First-principles data

stillwellite-type strontium borophosphate / r²SCAN / electric field gradient (EFG) V_zz at strontium nuclei: -8.37 ×10²¹ V/m² / Sr-site field-gradient asymmetry parameter: 0.24 / magnitude of C_Q(Sr): 61.8 MHz / highest-frequency Sr NQR line: 10.2 MHz / electric field gradient (EFG) V_zz at boron nuclei: -0.87 ×10²¹ V/m² / B-site field-gradient asymmetry parameter: 0.91
Tl4La3InS8 in R-3m / r2SCAN+rVV10 / electric field gradient (EFG) V_zz at lanthanum nuclei: 6.88 ×10²¹ V/m² / La-site field-gradient asymmetry parameter: 0.24 / magnitude of C_Q(La): 34.3 MHz / highest-frequency La NQR line: 7.30 MHz / electric field gradient (EFG) V_zz at indium nuclei: 0.24 ×10²¹ V/m² / In-site field-gradient asymmetry parameter: 0.00
ScIr₃B₃ in P6₃/m, #176 / r²SCAN / electric field gradient (EFG) V_zz at scandium nuclei: 1.00 ×10²¹ V/m² / Sc-site field-gradient asymmetry parameter: 0.00 / magnitude of C_Q(Sc): 5.30 MHz / highest-frequency Sc NQR line: 1.14 MHz / electric field gradient (EFG) V_zz at boron nuclei: -0.67 ×10²¹ V/m² / B-site field-gradient asymmetry parameter: 0.34
Ti2CrPd9 in P4/mmm / r²SCAN / electric field gradient (EFG) V_zz at titanium nuclei: -0.17 ×10²¹ V/m² / Ti-site field-gradient asymmetry parameter: 0.00 / magnitude of C_Q(Ti): 1.04 MHz / highest-frequency Ti NQR line: 0.222 MHz / electric field gradient (EFG) V_zz at chromium nuclei: -1.21 ×10²¹ V/m² / Cr-site field-gradient asymmetry parameter: 0.00